Simulation summary

At the PBEsol level, ordered Zr<sub>0.75</sub>Hf<sub>0.25</sub>O<sub>2</sub> [Pmmm, No. 47] shows a calculated band gap of 3.34 eV.
At the LDA level, TaWSe4 [P-3m1] shows a calculated band gap of 0.00 eV.
According to GW (G0W0 from PBEsol), antifluorite Li2Se [Fm-3m] has a calculated band gap of 4.44 eV.
At the PBE level, TaNb<sub>2</sub>CN<sub>2</sub> [Imm2, No. 44] (+3% (001) biaxial strain) shows a calculated band gap of 0.00 eV.
According to HSE06@PBE, Lu<sub>2</sub>TaNbO<sub>8</sub> [Immm, No. 71] has a calculated band gap of 4.41 eV.
According to HSE06, a two-dimensional crystal of Hf<sub>4</sub>S<sub>3</sub>Te<sub>3</sub>Se<sub>2</sub> (biaxially strained in plane by -2%) (remark: doubtful: the step to a band edge, which was taken from another method's bands, may not hold here) has a calculated band gap of 0.00 eV.
At the HSE06 level, 3R-molybdenum disulfide [R3m, No. 160] (under uniaxial strain of +0.8% in the [11-20] direction) shows a calculated band gap of 1.32 eV.
At the r²SCAN+rVV10 level, WReSe<sub>4</sub> [P-6m2, No. 187] (external pressure of 1 GPa) shows a calculated band gap of 0.00 eV.
At the r2SCAN level, titanium dioxide [P2<sub>1</sub>/c, No. 14] (in the unit cell of HfO<sub>2</sub>) (remark: doubtful: a control may not isolate what it is meant to, or may not be quite as described) shows a calculated band gap of 2.96 eV. When unstrained TiO2 (phase not stated) is measured, the band gap is 3.0 eV (298 K).
At the AM05 level, NbW [R-3m, No. 166] shows a calculated band gap of 0.00 eV.
At the HSEsol level, In<sub>2</sub>YAlN<sub>4</sub> [Fmm2, No. 42] shows a calculated band gap of 2.16 eV.
According to LDA, BeGeAs<sub>2</sub> [R3m, No. 160] has a calculated band gap of 0.00 eV.
At the HSE06 level, a two-dimensional crystal of RuCrCl<sub>6</sub> (remark: doubtful) shows a calculated band gap of 0.00 eV.
According to PBEsol, InGa<sub>2</sub>P<sub>3</sub> [Cm, No. 8] (under uniaxial strain of +0.75% in the [100] direction) has a calculated band gap of 1.06 eV.
According to vdW-DF2, Ag2CuGe [P3m1] (at 5 GPa) has a calculated band gap of 0.00 eV.
At the GW (G0W0 from PBE) level, zinc oxide shows a calculated band gap of 1.89 eV. Measurements on it find a band gap of 3.2 eV (wurtzite).
At the HSE06 level, MgLa2O4 [I4/mmm] shows a calculated band gap of 3.85 eV.
According to LDA, PbSbAsO<sub>6</sub> [P312, No. 149] has a calculated band gap of 1.90 eV.
According to HSE06, ordered Al<sub>0.5</sub>Ga<sub>0.5</sub>N [P3m1, No. 156] has a calculated band gap of 3.99 eV.
According to r2SCAN, orthorhombic iron disulfide has a calculated band gap of 1.25 eV.
At the PBE level, TiGe [F-43m, No. 216] shows a calculated band gap of 0.23 eV.
According to HSE06@PBE, ordered Ge<sub>2.5</sub>Si<sub>0.5</sub>N<sub>4</sub> [R-3m, No. 166] has a calculated band gap of 3.26 eV.
According to LDA, NaMg4LaSb4 [P2/m] has a calculated band gap of 0.53 eV.
According to WC, RbAu<sub>3</sub>Se<sub>2</sub> [P-3m1, No. 164] (under uniaxial strain of -0.75% in the [0001] direction) has a calculated band gap of 1.09 eV.